[rev-vdW-DF2] α-cristobalite SiO2(101) surface with 4.9 single silanol groups per nm², band of the O-H stretch of OH bonded to Si (one mode per cell) at the reacting site after the step O-H* + MoOCl4 → O-MoOCl3* + HCl, 1.6 nm² cell (remark: not checked against measurements; the product may have lower forms): infrared intensity I⊥ (per cell, field perpendicular to the surface plane) = 8.9 km/mol
[rev-vdW-DF2] dimerized 2×1 (100) surface of Si0.5Ge0.5 with one hydrogen atom chemisorbed on each dimer atom, band of the bend of SiH bonded to two Ge and Si (2 modes per cell) at the reacting site before the step Si-H* + MoO2Cl2 → Si-MoO2Cl* + HCl, 1.2 nm² cell (remark: not checked against measurements; one random arrangement of the alloy): infrared intensity I⊥ (per cell, field perpendicular to the surface plane) = 0.2 km/mol
[PBEsol] β-Si3N4(0001) with 6.0 NH2 and 6.0 NH per nm², band of the twist of CH2 bonded to C and Si (mixed with the rock of CH3 bonded to C; the lower in wavenumber of 2 such; one mode per cell) at the reacting site after the step N-H* + Si(nPr)Cl3 → N-Si(nPr)Cl2* + HCl, 1.5 nm² cell (remark: not checked against measurements; the product may have lower forms): infrared intensity I⊥ (per cell, field perpendicular to the surface plane) = 3.6 km/mol
[PBEsol] pristine m-HfO2(-111) surface, band of the skeletal bend at Mo bonded to Cl and four O (mixed with the skeletal bend at Hf bonded to seven O; one mode per cell) at the reacting site after the step MoO2Cl2 → MoO2Cl* + Cl*, 1.3 nm² cell (remark: not checked against measurements; the product may have lower forms): infrared intensity I⊥ (per cell, field perpendicular to the surface plane) = 25 km/mol
[rev-vdW-DF2] bare Si(001)-2×1, band of the Si-H stretch of SiH bonded to Ge and two Si (one mode per cell) at the reacting site after the step Si2H6(g) → Si2H5* + H* (at the two atoms of one dimer (bare Si and bare Ge)), 2.4 nm² cell (remark: not checked against measurements; the product may have lower forms): infrared intensity I⊥ (per cell, field perpendicular to the surface plane) = 9.3 km/mol
[PBEsol] bare Ru(0001) surface, band of the Ru-O stretch of O bonded to Mo and Ru (mixed with the skeletal bend at Mo bonded to Cl, two O and three Ru; Mo-Cl stretch of Cl bonded to Mo; the higher in wavenumber of 2 such; one mode per cell) at the reacting site after the step MoO2Cl2 → MoO2Cl* + Cl*, 1.0 nm² cell (remark: not checked against measurements; the product may have lower forms): infrared intensity I⊥ (per cell, field perpendicular to the surface plane) = 17 km/mol
[r2SCAN+rVV10] a-Si2N2O with 1.7 NH2, 3.4 OH and 3.4 NH surface sites per nm², band of the scissor of NH2 bonded to Si (2 modes per cell), 1.2 nm² cell (remark: not checked against measurements; one small patch, and a learned potential made the glass): infrared intensity I⊥ (per cell, field perpendicular to the surface plane) = 71 km/mol
[PBEsol] hydroxylated monoclinic ZrO2(-111) slab carrying 4.5 bridging OH groups per square nanometer, band of the rock of CH3 bonded to Si (mixed with the antisymmetric Si-C stretch of CH3 bonded to Si; the 2nd highest in wavenumber of 3 such; 2 modes per cell) at the reacting site after the step O-H* + SiMe3(NMe2) → O-SiMe3* + HNMe2, 1.3 nm² cell (remark: not checked against measurements; the product may have lower forms): infrared intensity I⊥ (per cell, field perpendicular to the surface plane) = 0.0 km/mol
[r2SCAN+rVV10] hydroxylated hexagonal La2O3(0001), with 10.0 OH per nm², band of the O-H stretch of OH bonded to two La (mixed with the O-H stretch of OH bonded to three La; one mode per cell), 1.2 nm² cell (remark: not checked against measurements; one of several forms of this termination): infrared intensity I⊥ (per cell, field perpendicular to the surface plane) = 1.4 km/mol
[PBEsol] (NH2 + H)/AlN(10-10) at full coverage (one NH2 atop each surface Al, one H atop each surface N), band of the antisymmetric N-H stretch of weakly hydrogen-bonded NH2 bonded to Al and Hf (one mode per cell) at the reacting site after the step N-H* + Hf(NMe2)4 → N-Hf(NMe2)3* + HNMe2, 0.9 nm² cell (remark: not checked against measurements; the product may have lower forms): infrared intensity I⊥ (per cell, field perpendicular to the surface plane) = 2.7 km/mol
[r2SCAN+rVV10] hydroxylated (0001) surface of α-Al2O3 at a bridging OH coverage of 15.3 nm⁻², band of the Al-O stretch of OH bonded to two Al (one mode per cell) at the reacting site after the step O-H* + MoCl5 → O-MoCl4* + HCl, 1.4 nm² cell (remark: not checked against measurements; the product may have lower forms; less sure, as it couples to atoms that were held): infrared intensity I⊥ (per cell, field perpendicular to the surface plane) = 4.3 km/mol
[PBEsol] dimerized Ge(100) slab (2×1 reconstruction, one terminal H per dimer atom), band of the skeletal bend at N bonded to two C and Ge (mixed with the Ge-N stretch of N bonded to two C and Ge; skeletal bend at Ge bonded to three Ge and N; one mode per cell) at the reacting site after the step Ge-H* + SiMe3(NMe2) → Ge-NMe2* + SiHMe3, 1.3 nm² cell (remark: not checked against measurements; the product may have lower forms): infrared intensity I⊥ (per cell, field perpendicular to the surface plane) = 1.4 km/mol
[PBEsol] (OH + H)/GaAs(110) at full coverage (one OH atop each surface Ga, one H atop each surface As), band of the bend of AsH bonded to three Ga (12 modes per cell), 1.4 nm² cell (remark: not checked against measurements): infrared intensity I⊥ (per cell, field perpendicular to the surface plane) = 1.4 km/mol
[r2SCAN+rVV10] bare Co(0001), band of the in-plane vibration of H bonded to three Co (the higher in wavenumber of 2 such; one mode per cell) at the reacting site after the step EtSH → SEt* + H* (EtSH dissociates at a bond to H), 0.8 nm² cell (remark: not checked against measurements; the product may have lower forms): infrared intensity I⊥ (per cell, field perpendicular to the surface plane) = 0.0 km/mol
[PBEsol] (OH + H)/GaN(10-10) at full coverage (one OH atop each surface Ga, one H atop each surface N), band of the bend of NH bonded to three Ga (the lower in wavenumber of 2 such; 2 modes per cell), 1.0 nm² cell (remark: not checked against measurements): infrared intensity I⊥ (per cell, field perpendicular to the surface plane) = 1.8 km/mol